Task: estimate the DD-PBE0 on HSE06 geometries result for the Hf vacancy in HfO₄Si in I4₁/amd (charge +1, spin 1/2, about C1 symmetry, nucleus: Si with 4 O at 1.60 to 1.70 Å, 1.7 Å from the atom with the most spin) (remark: the state is in doubt).
Answer: local spin population from Voronoi analysis -0.005 electrons

Task: estimate the PBEsol on HSE06 geometries result for H at an interstitial site next to O at an interstitial site in 4H-CSi (4H polytype, charge 0, spin 1/2, about C1 symmetry, nucleus: Si with 3 C at 1.83 to 1.89 Å and 1 O at 1.87 Å, with the most spin) (remark: this charge is never the stable one).
Answer: local spin population from Voronoi analysis 0.162 electrons